Simulation summary

[DFT-HSE06] NdPa2O6 [Immm]: volume = 14 Å³ per atom
[r2SCAN+rVV10] cubic TiRh2Cu [Fm-3m, No. 225]: volume = 13 Å³ per atom